Simulation summary

formula & system & functional & remark & result \\
\hline
a-InGaZnO (In:Ga:Zn = 1:2:1) & Zn atom (bonded to 4 O at 1.93 to 2.03 Å), defect-free, quenched sample 4 & HSE06 on r2SCAN geometries & such values missed their lab check; a learned potential made the glass & nuclear quadrupole coupling constant C_Q of ⁶⁷Zn 37.0 MHz \\
amorphous In-Ga-Zn oxide (In:Ga:Zn = 1:3:6) & Zn atom (bonded to 4 O at 1.92 to 2.03 Å), defect-free, quenched sample 4 & HSE06 on r2SCAN geometries & such values missed their lab check; a learned potential made the glass & nuclear quadrupole coupling constant C_Q of ⁶⁷Zn 16.3 MHz \\
amorphous In-Ga-Zn oxide (In:Ga:Zn = 4:1:1) & Zn atom (bonded to 5 O; 3.15 Å from the defect) at interstitial H (charge -1; as a hydroxyl; nearest metals Ga at 2.5 Å, Zn at 2.7 Å, In at 2.7 Å, Zn at 3.1 Å and In at 3.2 Å) & LAK on r2SCAN geometries & such values missed their lab check; a learned potential made the glass; it may ionize in a larger cell; metals trap two of the electrons, and in HSE06 such forms are almost never as stable as charge +1 & nuclear quadrupole coupling constant C_Q of ⁶⁷Zn -24.4 MHz \\
a-InGaZnO4 (cooling rate 3 K/ps) & Zn atom (bonded to 4 O; 3.59 Å from the defect) at interstitial H (charge -1; as H on metal; nearest metals Zn at 1.6 Å, Ga at 2.0 Å, Zn at 2.2 Å, Zn at 2.8 Å and Ga at 2.9 Å) & LAK on r2SCAN geometries & such values missed their lab check; a learned potential made the glass; usually not the lowest form at this charge & nuclear quadrupole coupling constant C_Q of ⁶⁷Zn -18.0 MHz \\
a-InGaZnO (In:Ga:Zn = 4:2:3) & Zn atom (bonded to 4 O at 1.92 to 1.99 Å), defect-free, quenched sample 4 & r2SCAN with semicore states & such values missed their lab check; a learned potential made the glass & nuclear quadrupole coupling constant C_Q of ⁶⁷Zn 29.4 MHz \\
a-InGaZnO (In:Ga:Zn = 1:1:4) & Zn atom (bonded to 4 O; 2.68 Å from the defect) at interstitial H (charge -1; as H on metal; nearest metals Zn at 1.7 Å, Zn at 1.8 Å, Zn at 2.2 Å, Zn at 2.7 Å and Zn at 2.9 Å) & LAK on r2SCAN geometries & such values missed their lab check; a learned potential made the glass; usually not the lowest form at this charge & nuclear quadrupole coupling constant C_Q of ⁶⁷Zn 23.2 MHz \\
amorphous In-Zn-O with In:Zn = 1:3 & Zn atom (bonded to 3 O and 1 H; to 4 O without the defect; 1.73 Å from the defect) at an O vacancy holding one H (charge -1; as H on metal; the missing O was bonded to 3 In and 1 Zn; nearest metals In at 1.7 Å, Zn at 2.0 Å, Zn at 2.2 Å, Zn at 2.7 Å and Zn at 3.0 Å) & DFT-r2SCAN & such values missed their lab check; a learned potential made the glass; it may ionize in a larger cell; metals trap two of the electrons, and in HSE06 such forms are almost never as stable as charge +1 & nuclear quadrupole coupling constant C_Q of ⁶⁷Zn 14.0 MHz; EFG asymmetry parameter η 0.83 \\
a-InGaZnO (In:Ga:Zn = 5:1:6) & Zn atom (bonded to 4 O; 3.66 Å from the defect) at interstitial H (charge +1; as a hydroxyl; nearest metals Zn at 2.5 Å, Zn at 2.6 Å, In at 2.6 Å, In at 2.6 Å and In at 2.8 Å) & LAK on r2SCAN geometries & such values missed their lab check; a learned potential made the glass; the sign means little, as η is near 1 & nuclear quadrupole coupling constant C_Q of ⁶⁷Zn -22.3 MHz \\
amorphous In-Ga-Zn oxide (In:Ga:Zn = 1:3:2) & Zn atom (neighbours O at 1.87, 1.97, 1.99 and 2.00 Å; nearest metal Zn at 3.08 Å; 2.41 Å from the defect) at interstitial H (charge +1; as a hydroxyl; nearest metals Zn at 2.4 Å, In at 2.4 Å, Zn at 2.5 Å, Zn at 2.7 Å and Zn at 2.7 Å) & LAK on r2SCAN geometries & such values missed their lab check; a learned potential made the glass & nuclear quadrupole coupling constant C_Q of ⁶⁷Zn 32.8 MHz; EFG asymmetry parameter η 0.38 \\
amorphous Ga-Zn-O with Ga:Zn = 1:5 & Zn atom (bonded to 4 O at 1.94 to 2.15 Å), defect-free, quenched sample 1 & DFT-r2SCAN & such values missed their lab check; a learned potential made the glass & nuclear quadrupole coupling constant C_Q of ⁶⁷Zn 20.9 MHz; EFG asymmetry parameter η 0.49 \\
amorphous In-Zn-O with In:Zn = 1:5 & Zn atom (bonded to 5 O; 2.34 Å from the defect) at interstitial H (charge -1; as a hydroxyl; nearest metals Zn at 2.3 Å, Zn at 2.3 Å, Zn at 2.6 Å, Zn at 2.7 Å and Zn at 2.9 Å) & LAK on r2SCAN geometries & such values missed their lab check; a learned potential made the glass; it may ionize in a larger cell; metals trap two of the electrons, and in HSE06 such forms are almost never as stable as charge +1 & nuclear quadrupole coupling constant C_Q of ⁶⁷Zn 19.6 MHz \\
amorphous In-Zn-O with In:Zn = 1:1 & Zn atom (bonded to 4 O; 2.46 Å from the defect) at interstitial H (charge +1; as a hydroxyl; nearest metals Zn at 2.5 Å, In at 2.6 Å, In at 2.6 Å, Zn at 2.6 Å and Zn at 2.9 Å) & LAK on r2SCAN geometries & such values missed their lab check; a learned potential made the glass; includes a lasting rearrangement of the glass & nuclear quadrupole coupling constant C_Q of ⁶⁷Zn -22.0 MHz \\
a-InGaZnO (In:Ga:Zn = 3:1:2) & Zn atom (bonded to 5 O; 3.30 Å from the defect) at interstitial H (charge -1; as H on metal; nearest metals Ga at 1.6 Å, In at 2.2 Å, Zn at 3.2 Å, Zn at 3.3 Å and Zn at 3.3 Å) & DFT-r2SCAN & such values missed their lab check; a learned potential made the glass; usually not the lowest form at this charge; the sign means little, as η is near 1 & nuclear quadrupole coupling constant C_Q of ⁶⁷Zn -10.1 MHz; EFG asymmetry parameter η 0.98 \\
amorphous In-Ga-Zn oxide (In:Ga:Zn = 2:1:1) & Zn atom (bonded to 4 O; 2.42 Å from the defect) at interstitial H (charge -1; as H on metal; nearest metals In at 1.8 Å, In at 2.3 Å, Zn at 2.4 Å, Zn at 3.0 Å and Zn at 3.1 Å) & LAK on r2SCAN geometries & such values missed their lab check; a learned potential made the glass; usually not the lowest form at this charge & nuclear quadrupole coupling constant C_Q of ⁶⁷Zn 17.9 MHz \\
amorphous In-Zn-O with In:Zn = 2:1 & Zn atom (bonded to 4 O; to 5 O without the defect; 3.32 Å from the defect) at an O vacancy holding one H (charge +1; as H on metal; the missing O was bonded to 3 In and 1 Zn; nearest metals Zn at 2.2 Å, In at 2.2 Å, In at 2.3 Å, In at 2.3 Å and Zn at 3.4 Å) & HSE06 on r2SCAN geometries & such values missed their lab check; a learned potential made the glass; the sign means little, as η is near 1 & nuclear quadrupole coupling constant C_Q of ⁶⁷Zn 14.9 MHz \\
a-InGaZnO (In:Ga:Zn = 2:2:1) & Zn atom (bonded to 4 O at 1.87 to 2.12 Å), defect-free, quenched sample 7 & HSE06 on r2SCAN geometries & such values missed their lab check; a learned potential made the glass & nuclear quadrupole coupling constant C_Q of ⁶⁷Zn 28.9 MHz \\
amorphous Ga-Zn-O with Ga:Zn = 2:1 & Zn atom (bonded to 4 O at 1.94 to 2.03 Å), defect-free, quenched sample 2 & r2SCAN with semicore states & such values missed their lab check; a learned potential made the glass & nuclear quadrupole coupling constant C_Q of ⁶⁷Zn 29.4 MHz \\
a-InGaZnO (In:Ga:Zn = 10:1:1) & Zn atom (bonded to 4 O; 3.35 Å from the defect) at an O vacancy (charge 0; the missing O was bonded to 3 In; nearest metals In at 2.0 Å, In at 2.1 Å, In at 2.3 Å, In at 2.9 Å and Zn at 3.2 Å) & DFT-r2SCAN & such values missed their lab check; a learned potential made the glass; it may ionize in a larger cell & nuclear quadrupole coupling constant C_Q of ⁶⁷Zn 26.6 MHz; EFG asymmetry parameter η 0.12 \\
a-InGaZnO (In:Ga:Zn = 5:1:3) & Zn atom (bonded to 4 O at 1.93 to 2.04 Å) (the lower in coupling of 2 such), defect-free, quenched sample 3 & HSE06 on r2SCAN geometries & such values missed their lab check; a learned potential made the glass & nuclear quadrupole coupling constant C_Q of ⁶⁷Zn -12.6 MHz \\
a-InGaZnO (In:Ga:Zn = 1:1:2) & Zn atom (bonded to 4 O; 2.59 Å from the defect) (the lower in coupling of 2 such) at interstitial H (charge -1; as a hydroxyl; nearest metals Zn at 2.6 Å, Zn at 2.6 Å, Ga at 2.6 Å, Ga at 2.6 Å and In at 2.9 Å) & LAK on r2SCAN geometries & such values missed their lab check; a learned potential made the glass; metals trap two of the electrons, and in HSE06 such forms are almost never as stable as charge +1; includes a lasting rearrangement of the glass; the sign means little, as η is near 1 & nuclear quadrupole coupling constant C_Q of ⁶⁷Zn -23.5 MHz \\
amorphous Ga-Zn-O with Ga:Zn = 1:2 & Zn atom (bonded to 4 O and 1 H; to 4 O without the defect; 1.72 Å from the defect) at interstitial H (charge -1; as H on metal; nearest metals Zn at 1.7 Å, Zn at 1.7 Å, Zn at 2.6 Å, Ga at 2.6 Å and Zn at 3.4 Å) & HSE06 on r2SCAN geometries & such values missed their lab check; a learned potential made the glass; usually not the lowest form at this charge & nuclear quadrupole coupling constant C_Q of ⁶⁷Zn 15.7 MHz \\
a-InGaZnO (In:Ga:Zn = 2:1:3) & Zn atom (bonded to 4 O; 2.45 Å from the defect) at an O vacancy (charge 0; the missing O was bonded to 2 In and 2 Zn; nearest metals Zn at 1.6 Å, In at 1.7 Å, In at 2.4 Å, Zn at 2.4 Å and Zn at 3.7 Å) & HSE06 on r2SCAN geometries & such values missed their lab check; a learned potential made the glass & nuclear quadrupole coupling constant C_Q of ⁶⁷Zn 25.1 MHz \\
amorphous In-Zn-O with In:Zn = 1:2 & Zn atom (bonded to 5 O; to 4 O without the defect; 3.97 Å from the defect) at interstitial H (charge -1; as a hydroxyl; nearest metals Zn at 2.4 Å, In at 2.4 Å, In at 2.8 Å, Zn at 3.0 Å and In at 3.0 Å) & DFT-r2SCAN & such values missed their lab check; a learned potential made the glass; it may ionize in a larger cell; metals trap two of the electrons, and in HSE06 such forms are almost never as stable as charge +1; the sign means little, as η is near 1 & nuclear quadrupole coupling constant C_Q of ⁶⁷Zn 20.7 MHz; EFG asymmetry parameter η 0.92 \\